Formula & Space group & Case & Method & Electronic DOS in a window of about ±0.4 eV centered on the Fermi energy [states/eV per atom] \\
\hline
MoWGe₂Si₂ & Cmm2, orthorhombic & 2 + 2 superlattice & DFT-r2SCAN & 0.144 \\